Simulation summary

We ran r2SCAN on Hf2ZrSiO8 [I-42m] and found that its volume is 10.6 Å^3/atom.
We ran SCAN+rVV10 on Tl4GeBi2S [I-42m] and found that its volume is 34.2 Å^3/atom.